First-principles data

compound  space group  theory  result
Ba8In6O17  C2/m  r²SCAN shifted to the HSE06 gap  long-wavelength refractive index 2.01; electronic contribution to the dielectric constant 4.03; RI at 589 nm 2.14; Δn(λ → ∞) 0.101; optical birefringence at 589 nm 0.162; direct absorption onset at α = 1 μm⁻¹ 2.24 eV
K2GeSi6O15  Cc  r2SCAN  me* 0.50 m_0